First-principles data

With r²SCAN+rVV10, we obtain for a free-standing (001) film of 3 cation layers cut from polar orthorhombic (Pca21) Hf0.5Zr0.5O2 (polar axis c, Hf and Zr in alternate planes, 1×2 cell, with 1 × (O²⁻ added on the positive face and O²⁻ taken off on the negative face) per 53 Å² cell) (remark: not checked against measurements; it may have no barrier to the lower form; only metastable) a d_1,2 (cation layers numbered from the P+ surface) of 2.534 Å and a d_2,3 (cation layers numbered from the P+ surface) of 2.505 Å.